Ca3LaPt8 (R3m) by r²SCAN -> Im ε_inter at ħω = 0.5 eV 38, Im ε_inter at ħω = 0.75 eV 35, Im ε_inter at ħω = 1 eV 31, Im ε_inter at ħω = 1.25 eV 27, Im ε_inter at ħω = 1.5 eV 31, Im ε_inter at ħω = 2 eV 20
HfNi2Zn (P63/mmc) by r²SCAN -> unscreened Drude plasma frequency ħω_p 4.76 eV, smallest principal value of unscreened ħω_p 4.57 eV, energy of the lowest plasmon mode 14.53 eV, plasmonic quality factor −ε1/ε2 at 633 nm 0.29, solar absorptance of an opaque sample 40 %, daylight transmission at 10 nm thickness 32 %
Cu2C2N3H2Cl2 (Imma) by r²SCAN -> solar absorptance of an opaque sample 87 %, daylight transmission at 10 nm thickness 96 %, spectral width of the hyperbolic regime 0.00 eV, mean imaginary dielectric constant ε₂ due to interband transitions at wavelengths of 800 to 2500 nm 2.8
FeIr2Zn (C2/m) by r²SCAN -> calculated Eg 0.0 eV
Rb3CoO3 (P63/m) by r2SCAN+U shifted to the HSE06 gap -> optical absorption edge at 1 μm⁻¹ (direct transitions only) 3.27 eV, calculated absorption onset energy minus bandgap 0.06 eV, optical absorption edge at 10 μm⁻¹ (direct transitions only) 4.59 eV, α_dir(589 nm) 0.00 per μm, limiting efficiency of a 0.5-micrometre-thick solar cell based on the direct absorption spectrum 2.2 %
V3IrPt2 (P4/mmm) by r²SCAN -> mean V Bader volume 9.6 Å³, mean Ir Bader volume 18.1 Å³, mean Pt Bader volume 18.7 Å³
Y2ScVO6 (R3) by r2SCAN+U -> volumetric mass density 5.00 g/cm³
Ca2Pd2Ag3 (C2/m) by r²SCAN -> unscreened Drude plasma frequency ħω_p 4.57 eV, smallest principal value of unscreened ħω_p 4.16 eV, energy of the lowest plasmon mode 8.27 eV, plasmonic quality factor −ε1/ε2 at 633 nm 0.49, solar absorptance of an opaque sample 38 %, daylight transmission at 10 nm thickness 42 %
SrAgIn6 (P4/mmm) by r²SCAN -> nearest-neighbour In–In distance 2.76 Å, nearest-neighbour Ag–In distance 2.89 Å, nearest-neighbour Sr–In distance 3.75 Å
Ca3Co2O7 (Cmc21) by r2SCAN+U -> C44 72.0 GPa, C55 76.1 GPa, C66 89.0 GPa
Hf3Mn2In3 (P-62m) by r²SCAN -> absolute value of the nuclear quadrupole coupling constant of manganese 2.30 MHz, highest ν_NQR(Mn) 0.689 MHz, principal component of the electric field gradient at the indium site -10.5 ×10²¹ V/m², EFG asymmetry (In) 0.50, absolute value of the nuclear quadrupole coupling constant of indium 195 MHz, highest ν_NQR(In) 31.9 MHz
double perovskite Sr2ScSbO6 (P21/c) by r²SCAN -> electron effective mass mn* (density of states) 0.73 m₀, Nc at 300 K 1.6e+19 cm^-3, ΔE to next CB 0.00 eV, mh* 2.5 m₀, mh* (DOS) 8.6 m₀, effective density of states in the valence band at 300 K 6.4e+20 cm^-3
C2H9Cl2NNiO4 (P21) by r2SCAN+U+rVV10 shifted to the HSE06 gap -> long-wavelength refractive index 1.66, electronic contribution to the dielectric constant 2.77, RI at 589 nm 1.68, optical birefringence (λ → ∞) 0.032, Δn(589 nm) 0.034, constringence 51
Co2FeV3(PO4)6 (P1) by r2SCAN+U -> effective mass of holes at 6° to the c-axis 5.4 m₀, hole effective mass at 12° from the normal to the ac plane 29 m₀
Na6PbBr8 (Fm-3m) by r2SCAN+rVV10 -> nearest-neighbour Na–Br distance 2.97 Å, nearest-neighbour Pb–Br distance 3.01 Å
Mg4Ga5Sn (P4/mmm) by r²SCAN -> dip position in the reflection spectrum 630 nm, dip reflectivity R_dip 83 %